Computed values

Bi₂MgCrO₆ [#2]; r2SCAN+U; plasma frequency 0.49 eV; Fermi velocity vF (rms) 1.30 ×10⁵ m/s; resistivity–mean free path product (ρλ) 279 ×10⁻¹⁶ Ω m²; min. plasma freq. 0.39 eV; maximum plasma frequency 0.60 eV; ρλ product along the best axis 197 ×10⁻¹⁶ Ω m²
SrAu2InAl [I-4m2]; DFT-r2SCAN; plasma frequency 5.88 eV; Fermi velocity vF (rms) 7.85 ×10⁵ m/s; resistivity–mean free path product (ρλ) 11.9 ×10⁻¹⁶ Ω m²; min. plasma freq. 4.94 eV; maximum plasma frequency 6.29 eV; ρλ product along the best axis 10.3 ×10⁻¹⁶ Ω m²
LaY₃Te₄ [#65]; r2SCAN+rVV10; plasma frequency 5.20 eV; Fermi velocity vF (rms) 7.21 ×10⁵ m/s; resistivity–mean free path product (ρλ) 13.7 ×10⁻¹⁶ Ω m²; min. plasma freq. 5.16 eV; maximum plasma frequency 5.23 eV; ρλ product along the best axis 13.5 ×10⁻¹⁶ Ω m²
Ni₆CuAl [#123]; DFT-r2SCAN; plasma frequency 4.95 eV; Fermi velocity vF (rms) 3.86 ×10⁵ m/s; resistivity–mean free path product (ρλ) 9.21 ×10⁻¹⁶ Ω m²; min. plasma freq. 4.74 eV; maximum plasma frequency 5.05 eV; ρλ product along the best axis 9.14 ×10⁻¹⁶ Ω m²
ScAlGe [#63]; DFT-r2SCAN; plasma frequency 3.99 eV; Fermi velocity vF (rms) 5.85 ×10⁵ m/s; resistivity–mean free path product (ρλ) 20.0 ×10⁻¹⁶ Ω m²; min. plasma freq. 3.42 eV; maximum plasma frequency 4.46 eV; ρλ product along the best axis 14.8 ×10⁻¹⁶ Ω m²
ordered ScPt₂Ga₀.₅Al₀.₅ [#123]; DFT-r2SCAN; plasma frequency 6.08 eV; Fermi velocity vF (rms) 7.45 ×10⁵ m/s; resistivity–mean free path product (ρλ) 10.2 ×10⁻¹⁶ Ω m²; min. plasma freq. 6.06 eV; maximum plasma frequency 6.13 eV; ρλ product along the best axis 10.1 ×10⁻¹⁶ Ω m²
Rb2KCu2Cl7 [I4/mmm]; r2SCAN+U+rVV10; plasma frequency 1.79 eV; Fermi velocity vF (rms) 4.56 ×10⁵ m/s; resistivity–mean free path product (ρλ) 73.7 ×10⁻¹⁶ Ω m²; min. plasma freq. 0.03 eV; maximum plasma frequency 2.19 eV; ρλ product along the best axis 49.1 ×10⁻¹⁶ Ω m²
TiPd9Sb2 [P4/mmm]; DFT-r2SCAN; plasma frequency 3.08 eV; Fermi velocity vF (rms) 3.04 ×10⁵ m/s; resistivity–mean free path product (ρλ) 17.1 ×10⁻¹⁶ Ω m²; min. plasma freq. 2.37 eV; maximum plasma frequency 3.38 eV; ρλ product along the best axis 14.3 ×10⁻¹⁶ Ω m²